rock-salt MgS (space group Fm-3m), (001) surface, 7.8 Å film | HSE06@PBE | E_vac − E_VBM: 6.23 eV
TiCo2Al2 (space group I4mm), (110) surface, 6.0 Å film | revPBE | density of states within about 0.2 eV of the Fermi energy: 0.958 states/eV per atom